DFT results

Sc₄GaN₃ in P6₃/mmc by WC -> density of states within about 0.4 eV of the Fermi level 0.246 states/eV per atom